Simulation summary

r2SCAN run on TaCoNi in I4mm, (100) surface, 6.2 Å film finished: magnetization M = 0.2 μB per atom
GAM run on Ni6CoFe in #225 finished: magnetization M = 1.1 μB per atom
HSE03 run on cobalt aluminide in #156, (11-20)-oriented surface, 5.3 Å thick film finished: magnetization M = 0.9 μB per atom
r2SCAN run on GaNiPtRh in #216, (1 1 0)-oriented surface, 4.2 Å thick film finished: magnetization M = 0.5 μB per atom
OFR2 run on HfTiCrN3 in #156 (remark: not the ground state) finished: magnetization M = 0.3 μB per atom
r2SCAN run on Pt2CoFe in #139 finished: magnetization M = 1.5 μB per atom
r2SCAN run on CoFe2Ni3 in #1 finished: magnetization M = 1.6 μB per atom
r2SCAN run on HfMnIr2 in Fm-3m, (110) surface, 4.4 Å film finished: magnetization M = 1.2 μB per atom
HSE06 run on SnV2O6 in #162 finished: magnetization M = 0.2 μB per atom
LDA run on Rh2CrTe4 in #12 finished: magnetization M = 0.4 μB per atom
PBEsol run on Pt2Co in #141, (1 1 0)-oriented surface, 8.0 Å thick film finished: magnetization M = 0.9 μB per atom
LDA run on FeTlBr4 in #52, (0 0 1)-oriented surface, 15.2 Å thick film (remark: not the ground state) finished: magnetization M = 0.8 μB per atom
r2SCAN run on MnFe2Co, (11-20) film, about 7 Å thick, with Ni for the outermost Mn finished: magnetization M = 2.4 μB per atom
PBEsol run on GaCo2Ta in #225, (1 1 0)-oriented surface, 8.3 Å thick film (remark: doubtful) finished: magnetization M = 0.0 μB per atom
HSE12s run on CrAg2O2 in #164, (10-10)-oriented surface, 10.1 Å thick film finished: magnetization M = 0.6 μB per atom
HSE12s run on HgMnRb2Cl6 in #148, (11-20)-oriented surface, 10.9 Å thick film (remark: not the ground state) finished: magnetization M = 0.5 μB per atom
r2SCAN run on Al3Cr2 in #213, (0 0 1)-oriented surface, 12.9 Å thick film (remark: doubtful) finished: magnetization M = 0.0 μB per atom
HISS run on In4Eu, (110) slab, around 9 angstroms thick, outermost indium swapped out for thallium finished: magnetization M = 1.4 μB per atom
HSEsol run on SnFeLa2O6 in #148 (remark: not the ground state) finished: magnetization M = 0.4 μB per atom
HSE06 run on barium manganese fluoride in #36, (0 1 0)-oriented surface, 22.6 Å thick film (remark: not the ground state) finished: magnetization M = 0.8 μB per atom
r2SCAN run on RuVBaO6 in #149, (11-20)-oriented surface, 5.1 Å thick film (remark: not the ground state) finished: magnetization M = 0.1 μB per atom
PBEsol run on Ga4Co2RuY in #166, (10-10)-oriented surface, 4.7 Å thick film finished: magnetization M = 0.2 μB per atom
PBEsol run on TlNdS2 in #166, (11-20)-oriented surface, 4.1 Å thick film finished: magnetization M = 0.8 μB per atom
PBEsol run on Ga4Eu in #139, (1 0 0)-oriented surface, 8.6 Å thick film finished: magnetization M = 1.4 μB per atom
EV93 run on CoC4N2H4Cl2 in #65 finished: magnetization M = 0.2 μB per atom
HSE06 run on IrNiCuAl, (110) film, about 8 Å thick, with Co for the outermost Al finished: magnetization M = 0.6 μB per atom
PBEsol+SOC run on NaNdO2 in I41/amd, (001) surface, 5.3 Å film finished: magnetization M = 0.7 μB per atom
r2SCAN run on Co5Ir in #8, (0 1 0)-oriented surface, 5.1 Å thick film finished: magnetization M = 1.7 μB per atom
rMS-RPBEl run on CoCrAs2 in Pmn21, (100) surface, 3.5 Å film finished: magnetization M = 1.0 μB per atom
PBEsol run on Al2CuCo3 in #156, (11-20)-oriented surface, 7.8 Å thick film finished: magnetization M = 0.6 μB per atom
HSE06 run on CoLaSb2 in #129, (1 0 1)-oriented surface, 11.9 Å thick film finished: magnetization M = 0.5 μB per atom
HSEsol run on ZnNi4O5 in #71 (remark: not the ground state) finished: magnetization M = 0.8 μB per atom